Calculated properties

Task: estimate the HSE06+SOC result for Ag<sub>2</sub>CuSbS<sub>4</sub> (I-42m).
Answer: Seebeck coefficient S<sub>a</sub> of the undoped material at 600 K -345 uV/K, Seebeck coefficient S<sub>a</sub> of the undoped material at 900 K -242 uV/K, thermopower S (undoped, c direction, 600 K) -266 uV/K and thermopower S (undoped, c direction, 900 K) -141 uV/K

Task: estimate the r2SCAN+SOC result for holes in Cd<sub>4</sub>ZnS<sub>5</sub> (R3m).
Answer: largest ratio of power factor to scattering time at 300 K 10 ×10¹⁰ W/(m K² s), largest ratio of power factor to scattering time at 600 K 32 ×10¹⁰ W/(m K² s) and largest ratio of power factor to scattering time at 900 K 58 ×10¹⁰ W/(m K² s)

Task: estimate the r²SCAN result for the 197Au Mössbauer spectrum of AgAuF (P3m1).
Answer: quadrupole splitting ΔE<sub>Q</sub> of Au -0.10 mm/s, gold electric field gradient (V<sub>zz</sub>) -0.92 ×10²¹ V/m² and η of the EFG at Au 0.00

Task: estimate the r²SCAN result for SrIr (P63/mmc).
Answer: size of the Ir NMR quadrupolar coupling C<sub>Q</sub> 426 MHz and frequency of the uppermost Ir NQR line 213 MHz

Task: estimate the HSE result for K<sub>3</sub>BiF<sub>7</sub> (Cm).
Answer: calculated band-gap energy 1.43 eV

Task: estimate the r2SCAN+rVV10 with HSE06 band edges result for NiSi(001) [Pnma] on Bi<sub>4</sub>Ge<sub>3</sub>O<sub>12</sub>(100) [I-43d] (remark: this method failed a lab check: a barrier's change between two metals on one substrate).
Answer: E<sub>c</sub> − E<sub>F</sub> at the interface 1.48 eV

Task: estimate the r²SCAN result for Rh<sub>3</sub>PdPt<sub>4</sub> (I4/mmm).
Answer: average spin moment per Pd atom including induced moments 0.32 μ_B and average spin moment per Pt atom including induced moments 0.37 μ_B

Q: What does r²SCAN give for the 193Ir Mössbauer resonance in Y<sub>3</sub>IrZn<sub>3</sub> (C2/m)?
A: The quadrupole splitting ΔE<sub>Q</sub> of Ir is -3.59 mm/s, the iridium electric field gradient (V<sub>zz</sub>) is -23.3 ×10²¹ V/m² and the η of the EFG at Ir is 0.03.